Computed values

compound, space group, case, functional, remark, result
β-moly disilicide, -, "carbon atom occupying a silicon lattice site, 1 in 18", LMBJ, -, computed gap between the highest occupied and lowest unoccupied levels 0.052 eV
HfSnPt2S8, Cm, "In substituting for Sn, 1 in 4", HSE06+D3(BJ), -, computed largest gap near EF 1.407 eV; computed gap between the highest occupied and lowest unoccupied levels 0.000 eV
RhCu5, P4/mmm, "(101) surface, 10.0 Å film", DFT-PBEsol, -, electron work function 4.71 eV
CaMgP2Se6, -, "neutral magnesium-on-selenium antisite defect in a sheet, 30-atom cell", DFT-r2SCAN, doubtful, valence band maximum below the vacuum level 5.76 eV
ordered Mg0.25Hg0.25Zn0.25Cd0.25S, #6, -, DFT-PBEsol, doubtful: it relaxed to a cell whose proportions differ from the given one's by over 8%, "hole effective mass (harmonic mean over directions) 0.396 m_e; E_mix (ref. MgHgZn2S4 and MgHgCd2S4, both R3m) -1.451 meV atom⁻¹"
Mn2Ir, -, "(010) film, about 7 Å thick, with Ru for the outermost Ir", DFT-PBEsol, doubtful, magnetic moment 1.09 μB per atom
CaY3Al8, #160, "gallium atom occupying an aluminum lattice site (site 3 of 4), 1 in 32", PET-OMat-S (machine-learned potential), -, substitution energy E_sub -0.11 eV
CrAlSe3, #36, "2D form, 2 layers", r2SCAN+rVV10, -, largest on-site spin moment 3.052 μB